First-principles data

[optB88-vdW] Cd4S2SeTe [P4mm]: calculated energy band gap = 0.00 eV